Compound & Space group & System & Method & Result \\
\hline
LaScSi2O7 & C2 & neutral Si vacancy, 33-atom cell, from the pure elements & r2SCAN meta-GGA & energy of formation 13.20 eV \\
Pb$_5$S$_4$Se (010) & Immm, No. 71 & film thickness 8.9 Å & PET-OMat-S (machine-learned potential) & surface energy γ 0.23 J/m2 \\